Simulation summary

## Ir(acac)3* ⟶ Ir(CH<sub>3</sub>C(O)CC(CH<sub>3</sub>)O)(acac)2* + H* over Ir(211) at a precoverage of 2.2 B nm⁻², 1.82 nm² cell, acac: acetylacetonate
rev-vdW-DF2 results
r(C···H) of the scissile bond in the transition structure: 1.64 Å
ν<sub>imag</sub> of the transition state (magnitude, slab frozen): 1014 1/cm
q<sub>ads</sub>(TS), net Bader charge: -0.06 e
zero-point energy correction to the forward activation energy: -0.21 eV